## Na3GaF6 (P21/c)
r²SCAN results
bandgap pressure coefficient α_P: 90.2 meV/GPa
computed bandgap volume deformation potential α_V: -4.93 eV
computed change in the smallest direct energy gap per unit volumetric strain: -4.99 eV
hydrostatic bulk modulus: 54.7 GPa

## Ba4Te3S (P2/c)
r2SCAN+rVV10 results
bandgap pressure coefficient α_P: -58.8 meV/GPa
computed bandgap volume deformation potential α_V: 2.06 eV
computed change in the smallest direct energy gap per unit volumetric strain: 2.06 eV
hydrostatic bulk modulus: 35.0 GPa